compound, system, method, remark, C_Q(¹⁷O) [MHz]
amorphous Ga-Zn oxide (Ga:Zn = 1:1), "O atom (bonded to 2 Ga and 1 Zn at 1.83 to 2.05 Å) (the higher in coupling of 2 such), defect-free, quenched sample 5", r2SCAN with semicore states, such values missed their lab check; a learned potential made the glass, 6.45
non-crystalline In-Ga oxide of metal composition In:Ga = 1:2, "O atom (bonded to 3 In at 2.05 to 2.09 Å), quenched, defect-free, sample ID 8", r2SCAN with semicore states, such values missed their lab check; a learned potential made the glass, 5.30
non-crystalline In-Ga oxide of metal composition In:Ga = 1:1, "O atom (bonded to 2 In and 1 Ga; 3.99 Å from the defect) at an O vacancy (charge +2; the missing O was bonded to 2 In and 2 Ga; nearest metals Ga at 2.0 Å, Ga at 2.1 Å, In at 2.4 Å, In at 2.5 Å and Ga at 3.2 Å)", HSE06 on r2SCAN geometries, such values missed their lab check; a learned potential made the glass, 4.42
amorphous In-Ga oxide (In:Ga = 1:5), "O atom (bonded to 1 In and 2 Ga at 1.98 to 2.08 Å), defect-free, quenched sample 7", r2SCAN with semicore states, such values missed their lab check; a learned potential made the glass, -4.14